With PBEsol on rescaled r2SCAN geometries, we obtain for (0001) cleavage of Sb (R-3m, no. 166) (A7 phase, cleavage across the 2.37 Å interlayer gap) (remark: not checked against measurements) a work of cleavage into two relaxed (1×1) surfaces of 0.560 J/m², an ideal work of separation W_sep to create two unrelaxed surfaces of 0.551 J/m² and a σ_max of the rigid traction–separation curve (estimated at the r²SCAN peak position) of 3.45 GPa.

Calculations on (101) cleavage of RuO2 (P4_2/mnm, no. 136) (rutile structure, cleaved between atomic layers 0.99 Å apart, both surfaces O-terminated) with r²SCAN (remark: not checked against measurements) yield a work of cleavage into two relaxed (1×1) surfaces of 3.10 J/m².

Calculations on (001) cleavage of FeNi (P4/mmm, no. 123) (L1_0 structure, cleaved between layers 1.77 Å apart into Ni- and Fe-terminated surfaces) with GGA-PBEsol (remark: not checked against measurements) yield a work of cleavage into two relaxed (1×1) surfaces of 5.70 J/m², an ideal work of separation W_sep to create two unrelaxed surfaces of 5.77 J/m², an ideal cleavage strength (rigid separation) of 38.2 GPa, an opening displacement at peak traction of 0.6 Å and a rigid decohesion energy per bond crossing the cleavage plane of 0.55 eV.

With PBEsol on rescaled r2SCAN geometries, we obtain for cleavage along a (111) plane doped with Hf at Ir sites in Ir (Fm-3m, no. 225) (hafnium sheet concentration 3.91/nm², equivalent to 1 in every 4 primitive planar cells, neutral supercell, split at an interlayer distance of 2.22 Å) (remark: not checked against measurements) a relaxed W_sep (total for the two surfaces) of 5.23 J/m².

Calculations on (010) cleavage of HfO2 (Pca2_1, no. 29) (polar orthorhombic structure, axes b < c < a, cut between atomic planes 0.71 Å apart, with O outermost on both sides) with r2SCAN+rVV10 on r2SCAN geometries (remark: not checked against measurements) yield a work of cleavage into two relaxed (1×1) surfaces of 4.64 J/m², an ideal work of separation W_sep to create two unrelaxed surfaces of 6.35 J/m² and a σ_max of the rigid traction–separation curve (estimated at the r²SCAN peak position) of 48.3 GPa.

With r2SCAN+rVV10 on r2SCAN geometries, we obtain for (111) cleavage of PbS (Fm-3m, no. 225) (stepped fracture surface, in-plane cell vectors of 8.45 and 8.45 Å at 60° to each other) (remark: not checked against measurements; may depend on the slab's thickness) a relaxed W_sep (two-surface total, lowest-energy r2SCAN geometry found) of 1.097 J/m².

Calculations on (210) cleavage of Mo (Im-3m, no. 229) (stepped fracture surface, lateral cell size 3.15 Å by 14.09 Å) with RPBE on rescaled r2SCAN geometries (remark: not checked against measurements; may be of another magnetic state) yield a relaxed W_sep (two-surface total, lowest-energy r2SCAN geometry found) of 5.82 J/m².

Calculations on cleavage on the (100) plane of CuZn (Pm-3m) (cut between atomic planes 1.46 Å apart, with Zn outermost on one side and Cu on the other) with PBEsol on rescaled r2SCAN geometries (remark: not checked against measurements) yield a work of cleavage into two relaxed (1×1) surfaces of 3.34 J/m², an ideal work of separation W_sep to create two unrelaxed surfaces of 3.41 J/m² and a σ_max of the rigid traction–separation curve (estimated at the r²SCAN peak position) of 19.4 GPa.

With r2SCAN+rVV10 on r2SCAN geometries, we obtain for (100) cleavage of KTaO3 (Pm-3m, no. 221) (perovskite (cubic), layer spacing 2.00 Å at the cut, mixed K–O and Ta–O terminations on the two sides) (remark: not checked against measurements; may depend on the slab's thickness) a work of cleavage into two relaxed (1×1) surfaces of 2.92 J/m² and an ideal work of separation W_sep to create two unrelaxed surfaces of 4.34 J/m².